Computed values

Calculations on (diisopropylamino)silane adsorbed on a full inhibitor layer of butanethiol (bound by BuSH → C4H9S* + ½ H2; 5.7 per nm²), less one molecule per cell, on pristine Ru(0001) (1.57 nm² cell) with transition-state theory on optB88-vdW//r2SCAN+rVV10 (remark: not checked against measurements; with estimated vibrations) yield a 150 °C rate constant for desorption as the intact molecule, as log10(k/s⁻¹) of 10.0, a 250 °C rate constant for desorption as the intact molecule, as log10(k/s⁻¹) of 11.5 and a 350 °C rate constant for desorption as the intact molecule, as log10(k/s⁻¹) of 12.4.